Computed values

DD-PBE0 on HSE06 geometries run on α-gallium(III) nitride, molybdenum at an interstitial site, charge +2, spin 1, about Cs symmetry, nucleus: Ga with 4 N at 1.91 to 1.99 Å, 3.87 Å from the atom with the most spin, mean of 2 alike (remark: the isotropic part lacks core polarization) finished: isotropic hyperfine parameter a(⁶⁹Ga) = 6.74 MHz, b(⁶⁹Ga) (axial hf term, A∥ = a + 2b) = 0.57 MHz
DD-PBE0 run on chlorine substituting for oxygen in amorphous indium gallium zinc oxide (In:Ga:Zn = 3:2:1), at an O site originally bonded to Ga at 1.84 Å, In at 2.08 Å, In at 2.11 Å (remark: a learned potential made the glass; not checked against measurements; one site in one model; a lower form exists; it settled at another place or with other bonds; includes a lasting rearrangement of the glass) finished: Fermi level, counted upwards from the conduction band minimum, at which the ion takes two electrons and parts into a neutral O vacancy and a distant ion (charge +1) = 0.55 eV
r2SCAN+rVV10 run on α-cristobalite SiO2(101) with 4.9 single silanols per nm², band of the O-H stretch of weakly hydrogen-bonded OH bonded to Si (one mode per cell) at the reacting site after the step O-H* + Mo(NMe2)4 → O-Mo(NMe2)3* + HNMe2, 1.6 nm² cell (remark: such values missed their lab check in r2SCAN+rVV10; the product may have lower forms) finished: harmonic wavenumber = 3717 cm^-1, harmonic freq. (deuterated, H → D) = 2708 cm^-1
HSE06 ΔSCF on r2SCAN+rVV10 geometries run on HfO2(001) (monoclinic, clean surface), Hf atom (bonded to 4 N, and to 2 O of the surface) of intact adsorbed Hf(NMe2)4, coverage 0.95 per nm² (remark: not checked against measurements; the surface is metastable, as it has a lower form; partly dissociated, with a bond stretched by over 18%; includes a rearrangement of the slab; less sure for a transition metal in a compound) finished: ΔE_b(Hf 4f7/2) with respect to Hf with 4 N nearest neighbors in gaseous Hf[N(CH3)2]4 = 0.83 eV